First-principles data

A sheet of MoS2 (molybdenum disulfide) was studied in GGA-PBEsol, where its E_vac − E_CBM equals 4.18 eV. Within GGA-PBE, a sheet of WS2 (tungsten disulfide) (uniaxial Δa/a0 = +4.5% at fixed transverse dimensions, with a the shortest lattice vector) is found to have an E_vac − E_CBM of 4.26 eV. A sheet of HfZrSe4 (-3% uniaxial strain along a shortest lattice vector) was studied in HSE06 hybrid DFT, where its E_vac − E_CBM equals 4.97 eV. Within HSE06 hybrid DFT, a sheet of Si3H (+2% biaxial strain in its plane) is found to have an E_vac − E_CBM of 3.69 eV. Within GGA-PBEsol, a sheet of ordered CdS0.5Se0.5 (remark: doubtful) is found to have an E_vac − E_CBM of 4.73 eV. A sheet of InSbSeTe2 was studied in r2SCAN meta-GGA, where its E_vac − E_CBM equals 4.89 eV. A sheet of MnCl2 (manganese(II) chloride) (lattice parameters set to CoCl2 values) was studied in revPBE, where its E_vac − E_CBM equals 4.34 eV. A sheet of CaH4ZnO4 (+0.5% biaxial strain in its plane) was studied in WC, where its E_vac − E_CBM equals 1.45 eV. Within BLYP, a sheet of HfTe2I2 is found to have an E_vac − E_CBM of 3.90 eV. A sheet of Bi2Se2Te (-0.8% biaxial strain in its plane) was studied in HSE06@PBE, where its E_vac − E_CBM equals 4.32 eV. A sheet of BiSb3Se6 was studied in GGA-PBEsol, where its E_vac − E_CBM equals 4.96 eV. Within WC, a sheet of AlOCl (aluminum oxychloride) (lattice parameters set to FeOCl values) is found to have an E_vac − E_CBM of 2.49 eV. Within rev-vdW-DF2, a sheet of SnGeSb4Te8 is found to have an E_vac − E_CBM of 4.25 eV. Within DFT-LDA, a sheet of ordered Sn0.5Ge0.5Se (-1% uniaxial strain along the shortest lattice vector) (remark: doubtful) is found to have an E_vac − E_CBM of 3.90 eV. A sheet of ordered W0.5Mo0.5Se2 was studied in HSE06 hybrid DFT, where its E_vac − E_CBM equals 3.69 eV. A sheet of Bi3Sb3Se2STe6 (+4.5% in-plane uniaxial strain perpendicular to the shortest lattice vector) was studied in GGA-PBE (remark: doubtful), where its E_vac − E_CBM equals 5.13 eV. A sheet of InBi2SbSe6 was studied in PBEsol+D3 (remark: doubtful), where its E_vac − E_CBM equals 4.80 eV. A sheet of WSSe was studied in PBE0@PBE (remark: doubtful), where its E_vac − E_CBM equals 3.35 eV. Within revPBE+D3(BJ), a sheet of ZnPbTe2 (+0.5% in-plane biaxial strain) (remark: doubtful) is found to have an E_vac − E_CBM of 3.88 eV. A sheet of PtZrSe4 was studied in BLYP, where its E_vac − E_CBM equals 4.72 eV. Within rVV10, a sheet of PtO2 (platinum dioxide) is found to have an E_vac − E_CBM of 5.25 eV. A sheet of MoSe2 (molybdenum diselenide) (+1.5% in-plane biaxial strain) was studied in HSE06@PBE, where its E_vac − E_CBM equals 3.78 eV. A sheet of Sb2Se3 was studied in HSE06@PBE, where its E_vac − E_CBM equals 4.79 eV. Within RPBE, a sheet of GeSe (germanium selenide) (+3% in-plane biaxial strain) (remark: doubtful: it relaxed to a cell whose proportions differ from the given one's by over 8%) is found to have an E_vac − E_CBM of 3.43 eV.